Simulation summary

An In atom (bonded to 5 O and 1 H; to 6 O without the defect; 1.88 Å from the defect) at an O vacancy holding two H (charge +2; as one H on metal and a hydroxyl; the missing O was bonded to 1 In and 3 Zn; nearest metals Zn at 1.7 Å, Zn at 2.2 Å, Zn at 2.2 Å, In at 2.5 Å and Zn at 3.0 Å) in In-Ga-Zn oxide (amorphous, 2:1:3 metal atomic ratio) was studied in r2SCAN (remark: such values missed their lab check, which had only other elements; a learned potential made the glass), where its QCC C_Q for In-115 equals -75 MHz and its asymmetry parameter η of the electric field gradient tensor equals 0.83.
An In atom (bonded to 6 O; to 5 O without the defect; 3.03 Å from the defect) at interstitial H (charge +1; as a hydroxyl; nearest metals Ga at 2.5 Å, In at 2.8 Å, In at 2.9 Å, In at 3.0 Å and In at 3.0 Å) in a-InGaZnO₄ at a low density of 4.75 g/cm³ was studied in HSE06 on r²SCAN geometries (remark: such values missed their lab check, which had only other elements; a learned potential made the glass; includes a lasting rearrangement of the glass), where its QCC C_Q for In-115 equals 293 MHz.
Within HSE06 on r²SCAN geometries, an In atom (bonded to 6 O at 2.07 to 2.30 Å) in In-Ga-Zn oxide (amorphous, 4:1:1 metal atomic ratio) (melt-quench model no. 4, without defects) (remark: such values missed their lab check, which had only other elements; a learned potential made the glass) is found to have a QCC C_Q for In-115 of 169 MHz.
Within LAK on r²SCAN geometries, an In atom (bonded to 6 O; 2.78 Å from the defect) at interstitial H (charge -1; as a hydroxyl; nearest metals In at 2.6 Å, In at 2.7 Å, In at 2.8 Å, In at 2.8 Å and Zn at 3.1 Å) in In-Ga-Zn oxide (amorphous, 4:2:3 metal atomic ratio) (remark: such values missed their lab check, which had only other elements; a learned potential made the glass; it may ionize in a larger cell; metals trap two of the electrons, and in HSE06 such forms are almost never as stable as charge +1; includes a lasting rearrangement of the glass) is found to have a QCC C_Q for In-115 of 143 MHz.
An In atom (bonded to 5 O; 2.78 Å from the defect) at interstitial H (charge -1; as a hydroxyl; nearest metals In at 2.6 Å, Ga at 2.7 Å, In at 2.8 Å, In at 2.9 Å and In at 2.9 Å) in amorphous In-Ga-Zn oxide (In:Ga:Zn = 2:2:1) was studied in LAK on r²SCAN geometries (remark: such values missed their lab check, which had only other elements; a learned potential made the glass; the structure isn't a minimum in HSE06; metals trap two of the electrons, and in HSE06 such forms are almost never as stable as charge +1; includes a lasting rearrangement of the glass), where its QCC C_Q for In-115 equals 264 MHz.
An In atom (bonded to 4 O; 2.99 Å from the defect) at an O vacancy (charge 0; the missing O was bonded to 3 In and 1 Zn; nearest metals In at 1.8 Å, Zn at 2.4 Å, In at 2.6 Å, In at 2.7 Å and In at 3.0 Å) in amorphous indium-zinc oxide (5:1 In:Zn) was studied in HSE06 on r²SCAN geometries (remark: such values missed their lab check, which had only other elements; a learned potential made the glass; it may ionize in a larger cell), where its QCC C_Q for In-115 equals 300 MHz.
Within HSE06 on r²SCAN geometries, an In atom (bonded to 6 O; 3.97 Å from the defect) at interstitial H (charge -1; as H on metal; nearest metals In at 1.8 Å, In at 2.1 Å, In at 2.9 Å, In at 2.9 Å and In at 3.2 Å) in In-Ga-Zn oxide (amorphous, 10:1:1 metal atomic ratio) (remark: such values missed their lab check, which had only other elements; a learned potential made the glass; usually not the lowest form at this charge) is found to have a QCC C_Q for In-115 of -221 MHz.
An In atom (bonded to 6 O at 2.04 to 2.30 Å) in amorphous indium-gallium oxide (3:1 In:Ga) (melt-quench model no. 3, without defects) was studied in r2SCAN (remark: such values missed their lab check, which had only other elements; a learned potential made the glass), where its QCC C_Q for In-115 equals 202 MHz and its asymmetry parameter η of the electric field gradient tensor equals 0.78.
Within r²SCAN with semicore states, an In atom (bonded to 5 O at 2.08 to 2.18 Å) in In-Ga-Zn oxide (amorphous, 1:2:1 metal atomic ratio) (melt-quench model no. 3, without defects) (remark: such values missed their lab check, which had only other elements; a learned potential made the glass) is found to have a QCC C_Q for In-115 of 320 MHz.
An In atom (bonded to 6 O; 3.47 Å from the defect) at an O vacancy (charge +2; the missing O was bonded to 1 In and 2 Ga; nearest metals Ga at 2.6 Å, In at 2.7 Å, Ga at 2.8 Å, Zn at 3.3 Å and Ga at 3.3 Å) in In-Ga-Zn oxide (amorphous, 2:1:2 metal atomic ratio) was studied in r2SCAN (remark: such values missed their lab check, which had only other elements; a learned potential made the glass), where its QCC C_Q for In-115 equals -147 MHz and its asymmetry parameter η of the electric field gradient tensor equals 0.69.
Within LAK on r²SCAN geometries, an In atom (bonded to 4 O; 3.45 Å from the defect) at an O vacancy (charge +2; the missing O was bonded to 1 In, 1 Ga and 1 Zn; nearest metals In at 2.3 Å, Zn at 2.5 Å, Ga at 2.7 Å, In at 3.4 Å and In at 3.5 Å) in In-Ga-Zn oxide (amorphous, 1:1:4 metal atomic ratio) (remark: such values missed their lab check, which had only other elements; a learned potential made the glass) is found to have a QCC C_Q for In-115 of 280 MHz.
An In atom (bonded to 5 O; 3.24 Å from the defect) at an O vacancy holding one H (charge +1; as H on metal; the missing O was bonded to 4 In; nearest metals In at 2.2 Å, In at 2.2 Å, In at 2.4 Å, In at 2.6 Å and In at 3.6 Å) in amorphous form of In₂O₃ was studied in HSE06 on r²SCAN geometries (remark: such values missed their lab check, which had only other elements; a learned potential made the glass; includes a lasting rearrangement of the glass), where its QCC C_Q for In-115 equals 213 MHz.
An In atom (neighbours O at 2.08, 2.10, 2.12 and 2.12 Å; H at 1.82 Å; nearest metal In at 3.08 Å; 1.82 Å from the defect) at interstitial H (charge -1; as H on metal; nearest metals In at 1.8 Å, In at 1.9 Å, Zn at 2.2 Å, Zn at 2.9 Å and Zn at 3.2 Å) in In-Ga-Zn oxide (amorphous, 1:1:2 metal atomic ratio) was studied in r2SCAN (remark: such values missed their lab check, which had only other elements; a learned potential made the glass; usually not the lowest form at this charge; includes a lasting rearrangement of the glass; the sign means little, as η is near 1), where its QCC C_Q for In-115 equals 126 MHz and its asymmetry parameter η of the electric field gradient tensor equals 0.90.
Within HSE06 on r²SCAN geometries, an In atom (neighbours O at 2.04, 2.10, 2.12 and 2.23 Å; H at 1.77 Å; nearest metal Zn at 2.99 Å; 1.77 Å from the defect) at an O vacancy holding one H (charge +1; as H on metal; the missing O was bonded to 4 In; nearest metals In at 2.0 Å, In at 2.3 Å, In at 2.4 Å, In at 2.4 Å and In at 3.4 Å) in amorphous In-Ga-Zn oxide (In:Ga:Zn = 3:1:2) (remark: such values missed their lab check, which had only other elements; a learned potential made the glass; the structure isn't a minimum in HSE06; includes a lasting rearrangement of the glass) is found to have a QCC C_Q for In-115 of -264 MHz and an asymmetry parameter η of the electric field gradient tensor of 0.72.
Within LAK on r²SCAN geometries, an In atom (bonded to 7 O; 2.36 Å from the defect) at interstitial H (charge -1; as a hydroxyl; nearest metals In at 2.4 Å, In at 2.5 Å, In at 2.9 Å, Ga at 2.9 Å and Ga at 3.3 Å) in In-Ga-Zn oxide (amorphous, 3:1:1 metal atomic ratio) (remark: such values missed their lab check, which had only other elements; a learned potential made the glass; metals trap two of the electrons, and in HSE06 such forms are almost never as stable as charge +1; the sign means little, as η is near 1) is found to have a QCC C_Q for In-115 of -263 MHz.
An In atom (bonded to 6 O at 2.13 to 2.33 Å) in In-Ga-Zn oxide (amorphous, 2:1:1 metal atomic ratio) (melt-quench model no. 5, without defects) was studied in HSE06 on r²SCAN geometries (remark: such values missed their lab check, which had only other elements; a learned potential made the glass), where its QCC C_Q for In-115 equals -143 MHz.